First-principles data

Compound  Space group  System  Functional  Maximum atomic displacement in the host lattice [Å]
NaAlSi (sodium aluminum silicide)  P4/nmm, tetragonal  neutral H interstitial, simulation box of 24 atoms  r²SCAN  0.275
TaWSSe₃  P3m1, trigonal  neutral Cu interstitial, simulation box of 24 atoms  PBE+D3(BJ)  0.119
gallium mononitride  -  neutral H interstitial, simulation box of 36 atoms  PBEsol  0.464
BaSrTi2O6  P4mm  neutral O vacancy (site 2 of 4), 30-atom cell  PBE  0.263